Within r²SCAN, the interface between Sc0.6Mg0.4O1.3 and InGaSb2 (remark: a learned potential made the glass; this method failed its lab check) is found to have an insulator density of 3.403 g/cm³ and an insulator's optical permittivity of 3.700.
P-3m1 PtTe2(0001)/R-3c Ti2O3(0001) was studied in r2SCAN+rVV10, where its shortest distance across equals 2.65 Å.
Within r2SCAN with HSE06 band edges, Si(111) covered by Y2Au (remark: this method failed its lab check) is found to have an electron barrier of 0.33 eV and a hole barrier of 0.79 eV.
the Hg impurity in HCP Co at T = 500 K was studied in r²SCAN, where its free energy of segregation to grain boundaries equals -0.478 eV, its segregation energy at the deepest site equals -0.600 eV and its volume added per dissolved atom equals 9.939 Å³.